## HfTi3Si4 in P21/m
PW91 results
remark: doubtful: it includes the strain energy of another functional's geometry
energy relative to the Pm ordering with 30% unlike pairs: 2.826 meV/atom